First-principles data

We ran DFT (r2SCAN) on Li6Mg5Sb4O16F4 in I-4 and found that its volumetric mass density is 4.18 g cm⁻³ and its cohesive energy is 4.54 eV/atom.
We ran DFT (r2SCAN) on Be4WN4 in P3m1, No. 156 and found that its volumetric mass density is 6.60 g cm⁻³, its ΔE vs. competing phases is 22 meV atom⁻¹ and its cohesive energy is 5.75 eV/atom.